Relaxed structures from a DFT study of Zr on Si's site near the interface of Hf0.5Zr0.5O2/SiO2 on Si(001)

They can include metastable forms and reference structures, such as a clean host or a free molecule. Learned potentials proposed many of the starting structures, and made any amorphous part.

A periodic cell (H4Hf17O130Si121Zr17, charge -1, net moment 1 μB), relaxed in HSE06:
289
Lattice="10.8885 0 0 0 10.8885 0 1.0861 -0.355 38.0228" pbc="T T T"
O 3.029 8.284 -0.001
O 2.854 2.739 0.164
Si 4.038 3.852 0.31
Si 1.594 1.743 0.444
Si 2.013 7.079 0.42
Si 7.294 7.062 0.469
Si 4.116 9.417 0.471
Si 9.501 9.377 0.497
Si 7.514 1.803 0.634
Si 9.179 3.586 0.662
Si 2.832 0.077 1.66
Si 5.676 2.803 1.692
Si 3.043 5.478 1.742
Si 0.261 8.155 1.654
Si 8.339 5.448 1.806
Si 5.696 8.237 1.754
Si 8.434 0.056 1.883
Si 0.109 2.773 1.89
Si 4.272 1.407 3.023
Si 1.571 4.177 3.102
Si 4.381 6.831 3.131
Si 9.798 6.805 3.076
Si 1.553 9.562 3.066
Si 6.938 4.16 3.166
Si 7.006 9.59 3.161
Si 9.797 1.339 3.276
Si 2.933 2.766 4.411
Si 2.95 8.213 4.406
Si 8.413 8.183 4.429
Si 0.272 -0.026 4.547
Si 5.606 0.062 4.451
Si 8.354 2.766 4.465
Si 0.233 5.498 4.489
Si 5.656 5.499 4.558
Si 1.62 1.401 5.832
Si 6.992 1.407 5.806
Si 4.262 4.109 5.827
Si 9.739 4.118 5.821
Si 1.595 6.872 5.802
Si 7.064 6.856 5.85
Si 9.748 9.521 5.84
Si 4.282 9.565 5.818
Si 8.369 0.032 7.126
Si 2.924 5.498 7.15
Si 2.953 0.042 7.196
Si 0.219 2.752 7.157
Si 5.645 2.759 7.156
Si 8.402 5.475 7.195
Si 0.226 8.179 7.181
Si 5.67 8.216 7.165
Si 4.324 1.407 8.544
Si 9.721 1.386 8.496
Si 1.57 4.143 8.504
Si 7.006 4.105 8.52
Si 4.3 6.834 8.512
Si 1.576 9.55 8.526
Si 7.039 9.578 8.517
Si 9.758 6.835 8.556
Si 11.057 0.001 9.836
Si 2.96 2.812 9.837
Si 5.703 0.049 9.875
Si 8.354 2.73 9.859
Si 5.654 5.47 9.867
Si 11.108 5.466 9.891
Si 2.961 8.203 9.866
Si 8.379 8.208 9.877
Si 1.568 1.403 11.07
Si 9.693 4.107 11.198
Si 1.594 6.844 11.224
Si 6.998 6.843 11.217
Si 4.366 9.556 11.204
Si 7.036 1.381 11.293
Si 4.322 4.128 11.274
Si 9.71 9.562 11.273
Si 2.975 0.109 12.388
Si 11.067 2.674 12.423
Si 5.681 2.752 12.649
Si 2.973 5.537 12.602
Si 8.347 5.488 12.558
Si 5.691 8.2 12.625
Si 11.114 8.197 12.573
Si 8.336 -0.018 12.695
Si 1.534 4.06 13.7
Si 1.678 9.631 13.734
Si 4.283 1.334 13.919
Si 9.792 1.347 13.924
Si 9.733 6.838 13.922
Si 7.022 4.148 14.01
Si 4.265 6.94 14.044
Si 7.01 9.498 14.147
Si 0.569 0.208 15.149
Si 2.627 2.535 15.051
Si 10.934 5.199 15.05
Si 8.729 2.996 15.172
Si 3.289 8.796 15.2
Si 5.099 10.418 15.216
Si 5.866 5.786 15.302
Si 8.244 7.865 15.453
O 1.572 1.413 15.603
O 9.843 4.107 15.673
O 7.065 6.788 15.774
H 0.828 5.821 16.143
O 3.054 3.338 16.404
O 8.165 2.234 16.512
H 5.372 -0.044 16.62
O 11.217 10.276 16.56
O 5.144 5.405 16.72
O 2.505 8.676 16.678
O 8.916 8.119 16.95
Si 1.301 9.386 17.517
Si 2.588 3.403 17.943
Si 7.866 2.739 18.01
O 6.47 3.553 17.955
O 10.048 5.95 18.002
O 1.07 4.006 18.079
Si 5.313 4.663 18.127
Si 9.8 7.54 18.184
O 11.236 8.281 18.218
O 9.222 3.51 18.502
O 2.66 1.93 18.582
O 3.821 4.231 18.628
Si 10.504 4.524 18.631
O 1.982 10.279 18.69
O 7.498 1.516 18.978
O 5.924 5.593 19.311
Si 2.065 0.776 19.519
O 9.031 7.773 19.63
O 11.446 1.263 19.902
O 6.655 10.105 19.99
O 10.721 4.755 20.213
Si 7.533 0.568 20.268
O 9.12 0.253 20.484
Si 6.368 5.216 20.82
O 2.93 0.614 20.873
Si 10.39 1.031 21.072
O 7.817 4.58 21.11
Si 9.205 8.007 21.225
Hf 6.001 8.815 21.306
O 5.282 4.18 21.469
O 6.354 6.686 21.526
O 10.375 8.962 21.616
O 7.067 1.234 21.656
O 3.26 5.777 21.707
Zr 9.724 4.483 21.82
O 10.034 2.417 21.907
O 4.158 8.253 21.936
O 7.858 8.583 22.035
O 9.332 6.605 22.086
O 2.852 3.169 22.2
Si 3.893 4.385 22.231
O 1.564 7.71 22.181
O 11.048 0.294 22.359
Si 3.026 7.202 22.412
O 5.439 10.265 22.603
Hf 3.132 1.059 22.782
Zr 0.698 9.241 23.148
O 11.282 4.798 23.176
O 2.595 9.984 23.299
Zr 7.584 6.642 23.351
Hf 6.583 0.87 23.549
O 4.884 1.934 23.59
O 1.59 1.836 23.752
O 3.845 4.607 23.887
O 6.468 5.023 23.867
Hf 10.436 1.565 23.962
O 8.409 1.993 24.028
O 8.854 4.884 23.964
O 3.345 7.213 24.082
O 5.881 7.614 24.1
Hf 1.847 3.84 24.21
Zr 4.447 9.209 24.152
O 11.469 7.835 24.7
Zr 10.422 6.031 24.77
O 8.718 7.45 24.823
O 10.626 10.649 24.772
O 6.238 10.173 24.925
Hf 5.042 5.93 25.036
O 3.712 0.333 25.108
Zr 7.509 3.628 25.067
O 10.999 3.075 25.295
O 1.383 5.487 25.487
O 6.571 1.697 25.552
Zr 4.535 2.201 25.753
O 2.704 3.016 25.936
O 5.583 4.025 25.977
Hf 2.156 7.321 26.045
O 3.705 8.776 26.061
O 6.699 6.269 26.378
O 3.759 6.04 26.557
O 9.777 5.989 26.646
O 8.619 9.756 26.563
Zr 6.826 -0.249 26.798
Hf 8.297 7.58 26.83
Hf 10.527 10.448 26.819
O 1.46 0.781 26.907
O 1.267 9.125 26.904
O 7.979 3.748 26.97
Zr 3.023 10.474 26.951
O 9.932 1.471 27.105
Hf 0.924 2.717 27.201
O 4.708 0.893 27.383
O 6.529 8.81 27.627
Zr 6.493 4.922 27.954
O 1.91 6.883 28.083
O 9.954 7.913 28.079
O 7.266 1.138 28.224
O 10.383 3.915 28.253
O 2.238 3.762 28.377
Hf 8.868 2.502 28.453
O 4.907 3.665 28.518
Zr 3.352 5.47 28.557
O 8.015 6.176 28.604
Hf 9.947 5.854 28.804
O 5.2 6.406 28.909
O 2.787 9.698 28.917
O 10.606 10.325 28.904
Zr 11.714 8.508 29.007
Zr 5.596 1.872 29.264
O 0.906 1.858 29.425
O 7.293 3.452 29.48
Hf 5.774 8.338 29.465
O 5.396 10.47 29.709
O 3.72 1.493 29.948
O 11.083 6.918 30.143
O 9.245 1.855 30.332
Hf 2.345 2.959 30.272
O 2.881 5.082 30.435
O 7.351 8.207 30.497
Zr 10.884 0.465 30.638
Hf 3.586 10.353 30.584
O 9.551 4.637 30.822
O 0.935 9.349 30.901
O 4.414 8.478 30.964
O 5.847 2.463 31.323
Zr 7.924 3.208 31.491
O 1.957 0.828 31.676
O 1.056 3.657 31.735
Si 10.586 4.483 32.043
O 3.511 3.357 32.124
Si 7.724 8.351 32.062
O 7.07 4.896 32.162
O 9.201 7.809 32.239
Hf 11.199 7.841 32.166
O 9.861 0.09 32.328
O 2.411 7.195 32.331
O 7.478 9.887 32.496
Si 4.826 2.567 32.594
Zr 2.532 5.164 32.566
O 7.801 1.667 32.727
O 11.252 5.796 32.688
O 3.214 9.823 32.773
O 6.528 7.518 32.882
Si 8.418 0.217 33.032
O 4.249 1.093 32.966
O 4.7 5.92 32.968
Hf 4.073 7.944 33.024
Si 2.737 0.455 33.077
O 9.778 3.591 33.167
Si 6.333 5.867 33.188
O 11.264 8.907 33.8
O 5.434 3.28 33.923
O 1.921 0.802 34.394
O 2.477 5.228 34.519
O 8.353 0.057 34.672
O 6.998 5.649 34.653
Si 9.99 3.464 34.834
O 3.494 7.617 34.89
O 11.527 2.922 35.165
O 8.895 7.444 35.172
O 8.828 2.493 35.349
O 3.512 2.523 35.408
O 9.551 4.923 35.365
Si 1.97 1.973 35.539
Si 5.139 2.775 35.468
Si 2.498 6.486 35.544
Zr 10.58 8.432 35.538
O 6.246 1.558 35.59
Si 8.316 6.002 35.557
Si 7.856 1.238 35.683
O 11.894 7.057 35.772
O 5.461 3.769 36.714
O 1.884 1.305 37.002
O 2.899 5.945 37.019
O 7.841 6 37.109
O 11.001 9.642 37.073
O 8.187 0.8 37.188
H 10.724 3.608 37.33
H 5.821 9.637 37.267
O 9.507 7.834 38.013

A periodic cell (H8Hf34O260Si243Zr33), relaxed in HSE06:
578
Lattice="10.8885 10.8885 0 -10.8885 10.8885 0 1.0861 -0.355 38.0228" pbc="T T T"
O -2.479 8.187 0.018
O -8.037 13.625 0.166
O 2.857 13.622 0.177
O -2.562 19.006 0.221
Si -6.852 14.74 0.297
Si 4.036 14.744 0.292
Si -1.42 20.16 0.269
Si 1.591 1.74 0.423
Si 1.996 7.07 0.396
Si -6.767 9.41 0.444
Si 4.102 9.402 0.449
Si 1.598 12.622 0.43
Si 2.023 17.952 0.384
Si -3.604 7.055 0.46
Si -1.394 9.374 0.481
Si -3.678 17.862 0.504
Si -1.705 3.602 0.627
Si -3.379 12.674 0.612
Si 7.511 12.702 0.587
Si -1.71 14.452 0.641
Si 0.254 8.15 1.641
Si -8.061 10.956 1.634
Si 2.835 10.959 1.647
Si 0.253 19.045 1.553
Si 3.029 5.473 1.726
Si -5.201 8.23 1.744
Si 8.489 10.917 1.719
Si -5.217 13.673 1.679
Si 5.68 13.69 1.671
Si 3.04 16.358 1.727
Si -2.549 5.443 1.796
Si 5.64 8.198 1.754
Si -2.572 16.277 1.813
Si 0.104 2.778 1.864
Si -2.462 10.936 1.873
Si 0.106 13.651 1.876
Si -9.358 9.545 3.008
Si 1.55 9.555 3.046
Si -6.623 12.279 2.999
Si 4.281 12.287 2.995
Si -1.094 17.691 3.003
Si -3.951 4.152 3.145
Si 1.562 4.171 3.081
Si -6.515 6.821 3.111
Si -1.093 6.801 3.059
Si 4.346 6.812 3.138
Si -3.89 9.583 3.145
Si 7.038 9.583 3.051
Si 1.567 15.058 3.079
Si -1.101 1.306 3.198
Si -3.961 15.006 3.174
Si -1.097 12.22 3.26
Si -2.535 2.736 4.431
Si -7.96 8.204 4.382
Si -2.482 8.175 4.422
Si 2.93 8.204 4.414
Si -5.29 10.94 4.44
Si 5.638 10.93 4.393
Si -7.961 13.644 4.395
Si 2.935 13.644 4.393
Si -2.478 19.065 4.375
Si -5.236 5.488 4.541
Si 0.225 5.489 4.477
Si 5.646 5.48 4.548
Si -10.629 10.85 4.504
Si 0.267 10.854 4.534
Si -2.539 13.631 4.479
Si 0.22 16.39 4.451
Si 1.605 1.384 5.801
Si -1.154 4.097 5.793
Si 4.254 4.096 5.818
Si -3.833 6.843 5.835
Si 1.578 6.86 5.802
Si 7.062 6.851 5.812
Si -1.145 9.515 5.829
Si -6.621 9.554 5.795
Si 4.301 9.561 5.781
Si -3.907 12.273 5.808
Si 1.617 12.281 5.813
Si 6.989 12.275 5.779
Si -1.15 15.009 5.801
Si 4.26 14.99 5.809
Si 1.58 17.749 5.78
Si -1.149 20.399 5.802
Si 0.214 2.737 7.15
Si -2.524 10.904 7.137
Si 8.367 10.905 7.117
Si 5.643 13.635 7.146
Si 2.916 16.378 7.143
Si -2.493 5.457 7.185
Si 2.917 5.486 7.154
Si -5.23 8.206 7.16
Si 0.214 8.171 7.188
Si 5.672 8.206 7.153
Si -7.948 10.921 7.186
Si 2.962 10.922 7.178
Si -5.252 13.638 7.162
Si 0.218 13.636 7.15
Si -2.493 16.362 7.184
Si 0.214 19.062 7.169
Si -1.171 1.372 8.489
Si -3.887 4.093 8.514
Si 1.563 4.128 8.504
Si -6.595 6.823 8.507
Si 4.302 6.826 8.505
Si -9.324 9.542 8.517
Si 1.579 9.545 8.514
Si -3.861 9.563 8.519
Si 7.035 9.567 8.511
Si -6.576 12.283 8.54
Si -1.168 12.269 8.491
Si 4.323 12.286 8.536
Si -3.886 14.991 8.514
Si 1.567 15.023 8.503
Si -1.137 17.718 8.549
Si -1.141 6.819 8.553
Si 0.173 10.885 9.841
Si 11.054 10.881 9.847
Si 2.958 13.69 9.849
Si 2.953 2.8 9.853
Si -5.239 5.459 9.875
Si 0.214 5.454 9.901
Si 5.652 5.464 9.878
Si -7.937 8.195 9.873
Si -2.52 8.192 9.892
Si 2.958 8.196 9.872
Si 8.373 8.198 9.891
Si -5.194 10.928 9.885
Si 5.701 10.929 9.882
Si -2.538 13.614 9.869
Si 8.35 13.607 9.869
Si 0.214 16.348 9.898
Si 1.562 1.392 11.085
Si 1.566 12.284 11.083
Si -1.2 4.097 11.208
Si -3.899 6.83 11.23
Si 1.59 6.835 11.229
Si 6.993 6.835 11.231
Si -6.532 9.547 11.21
Si 4.361 9.55 11.209
Si -1.199 14.99 11.208
Si 1.587 17.725 11.233
Si 4.318 4.121 11.284
Si -1.18 9.554 11.275
Si 9.706 9.554 11.284
Si -3.859 12.263 11.3
Si 7.03 12.261 11.302
Si 4.318 15.009 11.285
Si 0.175 2.667 12.446
Si -7.92 10.987 12.412
Si 2.971 10.988 12.41
Si 0.177 13.557 12.443
Si -2.549 5.477 12.582
Si 2.967 5.532 12.619
Si -5.205 8.194 12.644
Si 0.222 8.188 12.587
Si 5.686 8.197 12.645
Si -2.548 16.367 12.585
Si 2.967 16.42 12.619
Si 0.221 19.076 12.593
Si -2.555 10.865 12.708
Si 8.332 10.865 12.715
Si -5.21 13.634 12.671
Si 5.679 13.633 12.67
Si 1.533 4.057 13.717
Si 1.533 14.946 13.717
Si -9.219 9.619 13.755
Si 1.671 9.619 13.751
Si -1.157 6.831 13.936
Si -6.608 12.216 13.937
Si -1.1 12.225 13.937
Si 4.28 12.216 13.938
Si 9.789 12.225 13.941
Si -1.157 17.719 13.941
Si -3.874 15.028 14.037
Si 7.014 15.027 14.034
Si -6.633 6.937 14.06
Si 4.256 6.938 14.059
Si -3.881 9.493 14.16
Si 7.006 9.494 14.166
Si 2.624 2.532 15.076
Si 0.046 5.195 15.073
Si 2.623 13.421 15.076
Si 0.045 16.081 15.075
Si 0.565 0.198 15.174
Si -2.163 2.984 15.196
Si -7.606 8.792 15.227
Si 3.281 8.793 15.226
Si -5.788 10.417 15.239
Si 5.099 10.418 15.241
Si 0.565 11.087 15.171
Si -2.163 13.869 15.198
Si -5.032 5.782 15.327
Si 5.855 5.783 15.328
Si -2.645 7.859 15.474
Si 8.243 7.859 15.478
O 1.565 1.41 15.61
O 1.564 12.299 15.608
O -1.047 4.1 15.673
O -1.047 14.984 15.675
O -3.824 6.78 15.777
O 7.064 6.78 15.78
H 0.832 5.819 16.158
H 0.832 16.704 16.161
O 3.05 3.338 16.419
O 3.05 14.227 16.418
O -2.716 13.101 16.53
O 8.169 13.107 16.527
O 0.326 10.267 16.572
H -5.508 10.846 16.639
H 5.376 10.847 16.642
O 0.327 21.155 16.576
O 5.122 5.421 16.736
O 2.499 8.671 16.694
O 5.126 16.305 16.735
O 2.502 19.56 16.695
O -1.972 8.115 16.959
O -1.972 19.004 16.962
Si 1.297 9.383 17.544
Si 1.299 20.27 17.546
O -4.414 14.457 17.915
O 6.472 14.453 17.926
Si 2.585 3.401 17.965
O -0.843 5.945 18
Si -3.029 13.63 18.026
Si 7.861 13.63 18.025
Si 2.584 14.29 17.965
O -0.846 16.832 18.001
O 1.068 4.007 18.085
Si 5.312 4.665 18.141
O 1.066 14.895 18.085
Si 5.311 15.553 18.143
Si -1.093 7.532 18.203
O 0.344 8.273 18.229
Si -1.091 18.42 18.205
O 0.347 19.157 18.229
O -1.666 3.509 18.501
O -1.667 14.396 18.503
O 3.824 4.224 18.64
Si -0.386 4.524 18.649
O -8.231 12.811 18.586
O 2.657 12.812 18.585
O 3.822 15.115 18.64
Si -0.387 15.411 18.649
O -8.908 10.278 18.705
O 1.98 10.28 18.703
O -3.428 12.425 18.999
O 7.473 12.417 18.991
O -4.958 5.589 19.318
O 5.933 5.587 19.317
Si -8.822 11.665 19.54
Si 2.064 11.666 19.539
O -1.867 7.768 19.637
O -1.861 18.66 19.64
O 0.561 1.266 19.917
O 0.557 12.155 19.909
O -4.243 10.111 20
O 6.655 10.108 19.992
O -0.17 4.762 20.223
O -0.169 15.65 20.223
Si -3.366 11.463 20.282
Si 7.531 11.46 20.277
O -1.774 11.159 20.467
O 9.121 11.154 20.47
Si -4.517 5.224 20.834
Si -4.514 16.111 20.834
O -7.952 11.503 20.884
O 2.931 11.506 20.885
Si -0.504 1.038 21.082
O -3.069 4.583 21.113
Si -0.507 11.928 21.076
O -3.066 15.47 21.112
Si -1.685 8.014 21.234
Si -1.68 18.904 21.237
Hf -4.893 8.827 21.328
Hf 6.003 8.825 21.32
O -4.532 6.697 21.53
O 6.363 6.696 21.527
O -5.604 15.075 21.475
O 5.283 15.077 21.477
O -0.508 8.967 21.599
O -0.504 19.856 21.609
O 3.261 5.782 21.708
O -3.818 12.121 21.676
O 7.075 12.124 21.666
O 3.262 16.673 21.72
Zr -1.167 4.487 21.839
Zr -1.165 15.379 21.838
O -0.858 2.426 21.912
O -6.736 8.26 21.94
O 4.159 8.258 21.932
O -0.859 13.315 21.909
O -3.028 8.595 22.044
O 7.863 8.596 22.044
O -1.558 6.613 22.095
O -1.556 17.502 22.095
O 2.859 3.171 22.204
Si 3.894 4.391 22.236
O 1.565 7.715 22.178
O 2.857 14.064 22.209
Si 3.896 15.281 22.243
O 1.561 18.6 22.2
O 0.141 0.296 22.373
Si 3.027 7.208 22.411
O 0.141 11.185 22.364
Si 3.026 18.098 22.426
O -5.46 10.278 22.622
O 5.432 10.28 22.608
Hf -7.75 11.954 22.797
Hf 3.139 11.954 22.8
Zr 0.697 9.245 23.145
O 0.395 4.804 23.182
O 0.396 15.698 23.182
Zr 0.697 20.136 23.159
O -8.297 9.993 23.311
O 2.59 9.989 23.301
Zr -3.304 6.656 23.364
Zr -3.301 17.545 23.364
Hf -4.305 11.762 23.571
Hf 6.585 11.766 23.559
O -6.003 12.829 23.61
O 4.891 12.84 23.597
O 1.59 1.841 23.756
O 1.587 12.73 23.753
O 3.845 4.616 23.891
O -4.421 5.038 23.873
O 3.847 15.503 23.899
O -4.417 15.924 23.866
Hf -0.452 1.569 23.979
O -2.034 4.892 23.967
Hf -0.454 12.46 23.968
O -2.48 12.891 24.037
O 8.411 12.889 24.036
O -2.031 15.783 23.971
O 3.347 7.221 24.081
O -5.008 7.628 24.103
O 5.882 7.626 24.098
O 3.347 18.113 24.096
Hf 1.849 3.845 24.218
Zr -6.447 9.219 24.173
Zr 4.446 9.217 24.154
Hf 1.847 14.736 24.215
O 0.582 7.841 24.697
O 0.583 18.738 24.718
Zr -0.463 6.038 24.776
O -2.167 7.46 24.83
O -0.263 10.656 24.777
O 10.633 10.654 24.79
Zr -0.46 16.93 24.78
O -2.163 18.351 24.831
O -4.653 10.178 24.943
O 6.243 10.181 24.927
Hf 5.044 5.939 25.035
Hf 5.04 16.832 25.044
O -7.179 11.226 25.129
O 3.714 11.235 25.098
Zr -3.378 14.525 25.071
Zr 7.509 14.526 25.071
O 0.114 3.081 25.304
O 0.112 13.974 25.298
O 1.386 5.495 25.491
O 1.387 16.384 25.496
O -4.314 12.592 25.567
O 6.574 12.595 25.56
Zr -6.351 13.097 25.77
Zr 4.538 13.104 25.757
O 2.707 3.024 25.943
O 2.705 13.913 25.939
Hf 2.157 7.331 26.043
O -5.302 14.924 25.976
O 5.585 14.926 25.985
O -7.185 8.783 26.083
O 3.705 8.787 26.059
Hf 2.15 18.22 26.068
O -4.19 6.281 26.382
O 6.708 6.279 26.375
O 3.764 6.052 26.558
O -2.269 9.767 26.571
O 8.626 9.761 26.578
O 3.758 16.944 26.57
O -1.108 5.997 26.651
O -1.101 16.896 26.656
Hf -2.591 7.591 26.836
Hf 8.305 7.589 26.837
Hf 10.536 10.45 26.837
Hf -0.361 10.461 26.822
Zr -4.062 10.646 26.815
Zr 6.832 10.647 26.799
O 1.465 0.788 26.921
O 1.265 9.135 26.9
Zr 3.024 10.487 26.945
O 1.46 11.681 26.911
O 1.273 20.02 26.935
O -2.906 3.758 26.971
Zr -7.863 10.48 26.975
O -2.903 14.647 26.973
O -0.951 1.475 27.113
O -0.952 12.374 27.111
Hf 0.928 2.725 27.209
Hf 0.927 13.619 27.2
O -6.175 11.789 27.4
O 4.704 11.794 27.382
O -4.35 8.812 27.641
O 6.523 8.816 27.613
Zr -4.394 4.93 27.955
Zr -4.389 15.823 27.951
O 1.911 6.89 28.082
O -0.931 7.922 28.081
O 1.894 17.773 28.108
O -0.926 18.813 28.101
O -3.613 12.038 28.233
O 7.266 12.034 28.228
O -0.504 3.922 28.259
O -0.499 14.818 28.261
O 2.243 3.773 28.384
O 2.243 14.658 28.383
Hf -2.013 13.406 28.457
Hf 8.869 13.396 28.45
O -5.974 14.558 28.509
O 4.907 14.56 28.523
Zr 3.355 5.481 28.554
O -2.87 6.183 28.606
Zr 3.353 16.369 28.559
O -2.864 17.069 28.605
Hf -0.938 5.864 28.802
Hf -0.932 16.758 28.817
O -5.687 6.412 28.919
O 5.205 6.412 28.905
O 2.791 9.7 28.904
O -0.279 10.334 28.909
O 10.615 10.336 28.926
Zr 0.833 8.519 28.999
O -8.118 9.713 28.959
Zr 0.818 19.407 29.052
Zr -5.28 12.782 29.262
Zr 5.595 12.768 29.264
O 0.914 1.87 29.432
Hf 5.771 8.349 29.448
O 0.908 12.756 29.434
Hf -5.101 8.335 29.477
O -3.593 14.354 29.485
O 7.295 14.353 29.476
O -5.477 10.468 29.708
O 5.39 10.473 29.698
O -7.148 12.396 29.96
O 3.721 12.386 29.955
O 0.201 6.932 30.145
O 0.174 17.825 30.191
Hf 2.355 2.964 30.275
O -1.641 12.758 30.341
O 9.25 12.755 30.333
Hf 2.35 13.855 30.272
O 2.903 5.088 30.44
O 2.879 15.989 30.44
O -3.521 8.198 30.506
O 7.374 8.233 30.451
Hf -7.272 10.371 30.594
Hf 3.582 10.352 30.574
Zr 0.001 11.364 30.638
Zr 10.881 11.377 30.653
O -1.332 4.656 30.828
O -1.34 15.536 30.824
O 0.962 9.361 30.895
O -6.458 8.489 30.988
O 4.415 8.479 30.954
O 0.882 20.247 30.965
O -5.033 13.378 31.331
O 5.845 13.371 31.322
Zr -2.963 14.112 31.492
Zr 7.923 14.13 31.478
O 1.968 0.851 31.672
O 1.065 3.674 31.735
O 1.963 11.727 31.685
O 1.058 14.568 31.734
Si -0.293 4.498 32.044
Si 7.715 8.422 32.015
Si -0.305 15.382 32.042
O 3.517 3.369 32.141
Hf 0.327 7.849 32.146
Si -3.153 8.362 32.069
O 3.507 14.265 32.123
O -3.826 4.923 32.159
O -3.789 15.814 32.18
Hf 0.27 18.749 32.222
O 2.434 7.199 32.327
O -1.671 7.835 32.259
O -1.019 10.989 32.331
O 2.39 18.108 32.34
O -1.718 18.744 32.274
O 7.473 9.964 32.407
O 9.884 11.004 32.368
O -3.408 9.902 32.486
Zr 2.52 16.072 32.549
Zr 2.537 5.175 32.557
Si -6.052 13.473 32.6
Si 4.825 13.479 32.589
O 0.375 5.812 32.688
O -3.085 12.57 32.736
O 7.821 12.606 32.72
O 0.342 16.699 32.696
O 6.516 7.599 32.836
O -7.686 9.842 32.781
O 3.245 9.837 32.766
O -4.347 7.537 32.899
O 4.762 5.948 33.032
Hf -6.835 7.96 33.031
Hf 4.095 7.955 33.02
Si -2.467 11.118 33.021
Si 8.416 11.145 33.02
O -6.627 11.996 32.973
O 4.256 12.011 32.988
O 4.695 16.838 32.985
Si 2.755 11.35 33.075
Si -8.145 11.368 33.071
O -1.096 3.611 33.173
Si -4.557 5.89 33.191
Si 6.404 5.947 33.184
O -1.103 14.476 33.166
O 0.413 8.918 33.786
O -5.444 14.179 33.938
O 5.422 14.207 33.92
O 0.3 19.605 34.014
O 1.918 0.818 34.382
O 1.942 11.666 34.403
O 2.478 5.235 34.513
O 2.443 16.124 34.508
O 8.264 10.965 34.641
O -3.68 16.744 34.599
O -3.886 5.659 34.655
O -2.528 10.952 34.665
Si -0.9 3.47 34.831
Si -0.88 14.332 34.823
O 3.488 7.635 34.891
O 3.437 18.527 34.898
O 0.636 2.928 35.185
O -1.983 7.452 35.184
O 0.642 13.775 35.166
O 8.825 13.389 35.347
O -1.611 18.354 35.343
O 3.509 2.522 35.428
O -1.335 4.927 35.378
O -2.065 13.397 35.36
O 3.5 13.432 35.417
O -1.242 15.8 35.379
Si 1.963 1.973 35.531
Si 2.497 6.498 35.527
Zr -0.295 8.448 35.502
Si 1.977 12.844 35.531
Si -5.752 13.661 35.467
Si 5.122 13.695 35.455
Si 2.463 17.376 35.531
Si -0.123 19.038 35.453
Si -2.567 6.008 35.551
O -4.645 12.446 35.602
O 6.22 12.482 35.596
Si -2.386 16.953 35.57
Si -3.032 12.131 35.668
Si 7.827 12.146 35.653
O 1.005 7.068 35.779
O 0.959 17.899 35.825
O -5.427 14.662 36.714
O 5.439 14.688 36.71
O -0.078 20.119 36.696
O 1.875 1.277 36.993
O 2.892 5.936 37.004
O 1.893 12.175 37
O 2.896 16.82 36.995
O -3.053 6 37.106
O 0.101 9.644 37.067
O -3.007 16.894 37.069
H -5.054 9.634 37.248
O -2.703 11.676 37.175
O 8.154 11.707 37.162
H -0.138 3.657 37.316
H 5.827 9.618 37.257
H -0.155 14.5 37.323
O -6.753 7.911 38.002
O 4.084 7.933 38.009
